Formula; Symmetry; Theory; Valence spin splitting [meV]; Valence spin splitting coefficient α [eV Å]; Conduction spin splitting [meV]; Conduction spin splitting coefficient α [eV Å]
orthorhombic SrCd3O4; Cmmm, no. 65; r²SCAN + spin-orbit coupling; 0.00; 0.00; 0.00; 0.00